Simulation summary

Co at the Σ3 (111)[1-10] symmetric tilt grain boundary (coherent twin) in fcc Ir, substituting for Ir, 5.21 solute atoms per nm² by LDA + Landauer transport (remark: the same calculation in r2SCAN missed its lab check on pure metals' clean boundaries; what a magnetic solute adds depends strongly on the functional; may not be converged) → spin-up areal resistance 0.629 fΩ m², specific resistance of the spin-down channel 0.291 fΩ m²
Σ7 (321) symmetric tilt boundary about [-111] in CsCl-type RuAl with manganese in place of aluminum, with 3.0 solute atoms per square nanometre by LDA + Landauer transport (remark: the same calculation in r2SCAN missed its lab check on pure metals' clean boundaries; the solute hardly binds there; the solute's site lies off the boundary plane; what a magnetic solute adds depends strongly on the functional; may not be converged) → spin-up areal resistance 2.91 fΩ m², specific resistance of the spin-down channel 2.97 fΩ m²
hcp Ti(0001) / Al-terminated θ-CuAl2(110) junction, bottom layer first, 3 lower to 1 upper surface cells, strain at most 3%, close-packed rows parallel by PBEsol + Landauer transport (remark: the same calculation in r2SCAN missed its lab check on sharp joins of pure metals; an idealized interface; a layer is distorted or partly rebuilt; may not be converged; its magnetic state is unsure) → spin-up areal resistance 11.7 fΩ m², specific resistance of the spin-down channel 11.6 fΩ m²
Mn solute at the Σ19(331)[1-10] STGB in fcc Cu, solute in place of Cu, solute density per area 0.9 nm⁻² by r2SCAN + Landauer transport (remark: this method missed its lab check on pure metals' clean boundaries; the functionals differ widely on the added resistance; what a magnetic solute adds depends strongly on the functional; may not be converged) → spin-up areal resistance 0.502 fΩ m², specific resistance of the spin-down channel 0.597 fΩ m²
Co-for-Al substitution at the Σ11 (113)[1-10] STGB of L1₂-ordered Al3Sc, with 1.81 solute atoms per square nanometre by LDA + Landauer transport (remark: the same calculation in r2SCAN missed its lab check on pure metals' clean boundaries; the solute hardly binds there; the solute's site lies off the boundary plane; what a magnetic solute adds depends strongly on the functional; the functionals differ on the solute's moment; may not be converged; its magnetic state is unsure) → spin-up areal resistance 3.74 fΩ m², specific resistance of the spin-down channel 3.74 fΩ m²